Computed values

Crystal & Symmetry & Functional & Result \\
\hline
monoclinic CsLiUCl5 & No. 15 & r²SCAN+U & electron effective mass mn* (density of states) 6.9 m_0; effective density of states at the conduction band edge at 300 K 4.6e+20 cm⁻³; ΔE to next CB (same spin) 0.00 eV; ΔE from CBM to opposite-spin CBM 0.60 eV; hole effective mass mp* 22 m_0; density of states effective mass of holes 12 m_0 \\
triclinic C18H33N3O5 & No. 1 & r²SCAN+rVV10 & electron effective mass mn* (density of states) 7.5 m_0; effective density of states at the conduction band edge at 300 K 5.1e+20 cm⁻³; energy separation to the next conduction band 0.01 eV; hole effective mass mp* 10 m_0; density of states effective mass of holes 8.0 m_0; VB effective density of states at 300 K 5.7e+20 cm⁻³ \\
KCuP2Se5 & P21/c & r²SCAN+rVV10 & electron effective mass mn* (density of states) 4.1 m_0; effective density of states at the conduction band edge at 300 K 2.1e+20 cm⁻³; energy separation to the next conduction band 0.00 eV; hole effective mass mp* 2.6 m_0; density of states effective mass of holes 2.6 m_0; VB effective density of states at 300 K 1e+20 cm⁻³ \\
triclinic ZnInGaTeS3 & No. 1 & r²SCAN+rVV10 & electron effective mass mn* (density of states) 0.22 m_0; effective density of states at the conduction band edge at 300 K 2.6e+18 cm⁻³; energy separation to the next conduction band 1.15 eV; hole effective mass mp* 0.87 m_0; density of states effective mass of holes 2.0 m_0; VB effective density of states at 300 K 7.3e+19 cm⁻³ \\
monoclinic AgVS2 & No. 12 & r2SCAN & electron effective mass mn* (density of states) 4.8 m_0; effective density of states at the conduction band edge at 300 K 2.6e+20 cm⁻³; ΔE to next CB (same spin) 0.04 eV; hole effective mass mp* 1.4 m_0; density of states effective mass of holes 1.7 m_0; VB effective density of states at 300 K 5.4e+19 cm⁻³ \\
monoclinic Sr2MgWO6 & No. 12 & r2SCAN & electron effective mass mn* (density of states) 2.6 m_0; effective density of states at the conduction band edge at 300 K 1e+20 cm⁻³; energy separation to the next conduction band 0.32 eV; hole effective mass mp* 2.2 m_0; density of states effective mass of holes 6.3 m_0; VB effective density of states at 300 K 4e+20 cm⁻³ \\
monoclinic K4PaNp3O12 & No. 12 & r2SCAN & electron effective mass mn* (density of states) 5.8 m_0; effective density of states at the conduction band edge at 300 K 3.5e+20 cm⁻³; ΔE to next CB (same spin) 0.07 eV; ΔE from CBM to opposite-spin CBM 0.25 eV; hole effective mass mp* 36 m_0; density of states effective mass of holes 21 m_0 \\
triclinic K2Np3O8(TeO3)2 & No. 2 & r2SCAN & electron effective mass mn* (density of states) 14 m_0; effective density of states at the conduction band edge at 300 K 1.3e+21 cm⁻³; ΔE to next CB (same spin) 0.02 eV; density of states effective mass of holes 23 m_0; VB effective density of states at 300 K 2.8e+21 cm⁻³; VB1–VB2 splitting in the spin channel of the VBM 0.08 eV \\
triclinic C9H19B10N & No. 2 & r²SCAN+rVV10 & electron effective mass mn* (density of states) 8.2 m_0; effective density of states at the conduction band edge at 300 K 5.9e+20 cm⁻³; energy separation to the next conduction band 0.00 eV; hole effective mass mp* 11 m_0; density of states effective mass of holes 6.8 m_0; VB effective density of states at 300 K 4.4e+20 cm⁻³ \\
hexagonal Bi2Ge2Te5 & P-3m1 & r²SCAN+rVV10 & electron effective mass mn* (density of states) 1.2 m_0; effective density of states at the conduction band edge at 300 K 3.2e+19 cm⁻³; energy separation to the next conduction band 0.00 eV; hole effective mass mp* 0.22 m_0; density of states effective mass of holes 0.33 m_0; VB effective density of states at 300 K 4.8e+18 cm⁻³ \\
rhombohedral Ba2AuAs & No. 160 & r²SCAN+rVV10 & electron effective mass mn* (density of states) 0.91 m_0; effective density of states at the conduction band edge at 300 K 2.2e+19 cm⁻³; energy separation to the next conduction band 1.21 eV; hole effective mass mp* 5.2 m_0; density of states effective mass of holes 17 m_0; VB effective density of states at 300 K 1.8e+21 cm⁻³ \\
KTl2TbBr6 & R3 & r²SCAN+rVV10 & electron effective mass mn* (density of states) 7.3 m_0; effective density of states at the conduction band edge at 300 K 5e+20 cm⁻³; energy separation to the next conduction band 0.14 eV; hole effective mass mp* 5.6 m_0; density of states effective mass of holes 6.1 m_0; VB effective density of states at 300 K 3.7e+20 cm⁻³ \\